Calculated properties

1. Sn2Ge2SSe3 (Pm): DFT-LDA mean electron mass 0.23 electron masses
2. MgCu4Sn (F-43m), uniaxially strained by -1% along [110]: GGA-PBEsol density of states within about 0.2 eV of the Fermi level 0.151 states/eV per atom, energy relative to the unstrained cell 0.835 meV/atom, uniaxial stress, positive in tension -1.755 GPa
3. LiAu2H6 (P321): GGA-PBEsol density 8.233 g/cm³, mean distance to the nearest neighbour 1.823 Å, lattice constant a 4.655 Å, lattice constant c 4.374 Å, mean distance from the Au site to its 6 nearest neighbours 1.806 Å
4. CuAu-ordered Ga2AsP (P-4m2), +3% biaxial strain in the (001) plane: SevenNet-l3i5 (machine-learned potential) volume 23 Å³ per atom
5. InGaAsSb (P3m1), ε_biax = +0.8% in the (10-10) plane: DFT-LDA lattice constant c 7.118 Å, density 5.687 g/cm³, mean distance to the nearest neighbour 2.585 Å, shortest distance from In to its first shell of neighbours 2.615 Å, longest distance from In to its first shell of neighbours 2.711 Å, strain normal to the (10-10) plane -0.651 %
6. Fe2Pt3Ni3 (Pmm2), +0.8% biaxial strain in the (001) plane: PET-OMat-S (machine-learned potential) energy relative to the unstrained cell 1.660 meV/atom, mean in-plane stress, positive in tension 2.547 GPa
7. InS (C2/m), +3% biaxial strain in the (010) plane, other dimensions held: DFT-LDA lowest optical phonon at the zone centre (negative if imaginary) 60.05 cm⁻¹
8. NaAlTe2 (I4/mcm), uniaxially strained by +1.5% along [100]: GGA-PBEsol volume 28 Å³ per atom